monoclinic RbAlP [#12], under uniaxial strain of -0.8% in the [010] direction; HSE06; longest distance from Rb to its first shell of neighbours: 3.963 Å; mean transverse strain: 0.178 %
RbTaBr6 [R-3m]; HSE06+BSE; binding energy of the lowest direct exciton: 1.865 eV; energy of the lowest bright exciton: 1.987 eV
trigonal Nb2ZrSeTe5 [#156]; vdW-DF3-opt2; density of states within about 0.2 eV of the Fermi level: 0.662 states/eV per atom
rhombohedral LiBiSi2O6 [#146]; HSE06; theoretical smallest direct gap: 5.016 eV; hole mass (harmonic mean over directions): 1.087 m_e
monoclinic Mg2AgAu3Hg10 [#8]; PBEsol; density of states within about 0.4 eV of the Fermi level: 0.320 states/eV per atom
V2CrFe [Fm-3m], on the lattice of V2MoFe; PBEsol; net magnetic moment: 0.00 μB per atom
Rb2PbSb2 [Ibam]; SevenNet-0+D3(BJ) (machine-learned potential); formation energy: -0.25 eV per atom
Cu3N [Pm-3m], -0.8% biaxial strain in the (110) plane; r2SCAN; density: 6.303 g/cm³; mean distance to the nearest neighbour: 1.886 Å; shortest distance from Cu to its first shell of neighbours: 1.878 Å; longest distance from Cu to its first shell of neighbours: 1.894 Å; strain normal to the (110) plane: 0.898 % [measured: unstrained Cu3N (Pm-3m): density 5.84 g/cm³ (298 K)]